Crystal & Space group & Case & Method & Remark & Result \\
\hline
Al3Ti intermetallic & I4/mmm & tungsten substitutional on aluminum (W_Al), D0_22-ordered, aluminum site at Wyckoff 2b & DFT-r2SCAN & not checked against measurements & relative formation energy of W (most stable site = 0) under extreme Al-rich conditions, at which a native defect forms at no energy cost 2.89 eV; relative formation energy of W (most stable site = 0) under extreme Ti-rich conditions, at which a native defect forms at no energy cost 0.24 eV; defect formation energy relative to the lowest-energy W site, with chemical potentials halfway between their extremes 1.56 eV \\
CuAl intermetallic & C2/m & tungsten substitutional on aluminum (W_Al), Al sublattice 4i, first neighbor Cu, first-neighbor distance 2.43 Å, cell choice β = 125° & DFT-PBEsol & not checked against measurements & relative formation energy of W (most stable site = 0) under extreme Cu-rich conditions, at which a native defect forms at no energy cost 0.82 eV; relative formation energy of W (most stable site = 0) under extreme Al-rich conditions, at which a native defect forms at no energy cost 1.75 eV; defect formation energy relative to the lowest-energy W site, with chemical potentials halfway between their extremes 1.28 eV \\
Al3Zr & I4/mmm & W on Al's site, the 4e Al site, D023 structure & DFT-r2SCAN & not checked against measurements & relative formation energy of W (most stable site = 0) under extreme Al-rich conditions, at which a native defect forms at no energy cost 2.58 eV; relative formation energy of W (most stable site = 0) under extreme Zr-rich conditions, at which a native defect forms at no energy cost 0.00 eV; defect formation energy relative to the lowest-energy W site, with chemical potentials halfway between their extremes 0.71 eV \\
CoSi2 (cobalt silicide) & Fm-3m & off-center W_Co & DFT-PBEsol & not checked against measurements & relative formation energy of W (most stable site = 0) under extreme Co-rich conditions, at which a native defect forms at no energy cost 1.66 eV; relative formation energy of W (most stable site = 0) under extreme Si-rich conditions, at which a native defect forms at no energy cost 0.80 eV; defect formation energy relative to the lowest-energy W site, with chemical potentials halfway between their extremes 1.23 eV \\
MoSi2 (molybdenum silicide) & I4/mmm & tungsten substitutional on silicon (W_Si) & DFT-PBEsol & not checked against measurements & relative formation energy of W (most stable site = 0) under extreme Mo-rich conditions, at which a native defect forms at no energy cost 0.00 eV; relative formation energy of W (most stable site = 0) under extreme Si-rich conditions, at which a native defect forms at no energy cost 8.22 eV; defect formation energy relative to the lowest-energy W site, with chemical potentials halfway between their extremes 3.90 eV \\
NiSi2 (nickel silicide) & Fm-3m & interstitial tungsten atom (W_i) & DFT-PBEsol & not checked against measurements; the real crystal may never be dilute in its defects & relative formation energy of W (most stable site = 0) under extreme Ni-rich conditions, at which a native defect forms at no energy cost 0.00 eV; relative formation energy of W (most stable site = 0) under extreme Si-rich conditions, at which a native defect forms at no energy cost 1.01 eV; defect formation energy relative to the lowest-energy W site, with chemical potentials halfway between their extremes 0.30 eV \\